DFT results

Formula; System; Theory; Remark; Isotropic ¹⁷O hyperfine coupling [MHz]; Principal ¹⁷O hyperfine value (smallest in size) [MHz]; Principal ¹⁷O hyperfine value (middle in size) [MHz]; Principal ¹⁷O hyperfine value (largest in size) [MHz]
underdense amorphous InGaZnO4 of density 4.75 g/cm³; "O atom (neighbours Zn at 1.79 Å (which has 3 O), In at 2.09 Å (5 O), In at 2.26 Å (5 O); 3.45 Å from the defect) at an O vacancy (charge +1; the missing O was bonded to 2 In and 1 Zn; nearest metals In at 2.0 Å, In at 2.5 Å, Zn at 2.7 Å, Ga at 3.3 Å and In at 3.6 Å)"; LAK on r²SCAN geometries; "not checked against measurements; a learned potential made the glass; this form is never the stable one in HSE06"; -50.5; -34.3; -35.1; -82.0